Calculations on an interstitial K atom (K_{i}) in AlSb (Δμi = 0 for all elements, relative to the elemental phases) with rev-vdW-DF2 with HSE06 band edges (remark: a lower state may be missing; not checked against measurements) yield a defect formation energy with EF halfway between the VBM and CBM of 1.37 eV and a favoured charge state with the Fermi energy at the middle of the band gap of 1 e.